{"compound": "amorphous HfO2 with 6.7 F per nm²", "system": "Mo atom (bonded to 2 O and 2 Cl, and to F of the surface) of intact adsorbed MoO2Cl2, coverage 0.84 per nm²", "method": "r²SCAN+rVV10", "remark": "one small patch, and a learned potential made the glass; the surface is metastable, as it has a lower form; at best metastable, as a reacted form is lower", "Mo–O bond length [angstrom]": 1.71, "length of the shortest molybdenum–chlorine bond [angstrom]": 2.23, "max. Mo-Cl bond distance [angstrom]": 2.26, "Mo(adsorbate)-F(surface) bond distance [angstrom]": 2.18, "vertical distance above the highest heavy atom of the adsorbate-free surface [angstrom]": -0.2}